MgNi₂Pr₂ (space group P4/mbm)
functional: DFT (r2SCAN)
optical reflectivity R at 450 nm: 61 %
optical reflectivity R at 550 nm: 63 %
optical reflectivity R at 633 nm: 60 %
optical reflectivity R at 650 nm: 60 %

NiSc₂Zn (space group P4/mmm)
functional: DFT (r2SCAN)
optical reflectivity R at 450 nm: 43 %
optical reflectivity R at 550 nm: 41 %
optical reflectivity R at 633 nm: 43 %
optical reflectivity R at 650 nm: 42 %

CuGa₂LaPt (space group P4/nmm)
functional: DFT (r2SCAN)
optical reflectivity R at 450 nm: 51 %
optical reflectivity R at 550 nm: 54 %
optical reflectivity R at 633 nm: 57 %
optical reflectivity R at 650 nm: 59 %

CaGa₆Zn₂ (space group P4/mmm)
functional: DFT (r2SCAN)
optical reflectivity R at 450 nm: 81 %
optical reflectivity R at 550 nm: 81 %
optical reflectivity R at 633 nm: 80 %
optical reflectivity R at 650 nm: 80 %

FeTi₅Zn₄ (space group P4/mmm)
functional: DFT (r2SCAN)
optical reflectivity R at 450 nm: 49 %
optical reflectivity R at 550 nm: 53 %
optical reflectivity R at 633 nm: 55 %
optical reflectivity R at 650 nm: 55 %

ErPdAl (space group P-62m)
functional: DFT (r2SCAN)
optical reflectivity R at 450 nm: 46 %
optical reflectivity R at 550 nm: 48 %
optical reflectivity R at 633 nm: 50 %
optical reflectivity R at 650 nm: 49 %

LaNi₂Sc (space group Amm2)
functional: DFT (r2SCAN)
optical reflectivity R at 450 nm: 54 %
optical reflectivity R at 550 nm: 54 %
optical reflectivity R at 633 nm: 53 %
optical reflectivity R at 650 nm: 53 %

IrZn₁₁Zr (space group C2/m)
functional: DFT (r2SCAN)
optical reflectivity R at 450 nm: 50 %
optical reflectivity R at 550 nm: 53 %
optical reflectivity R at 633 nm: 57 %
optical reflectivity R at 650 nm: 57 %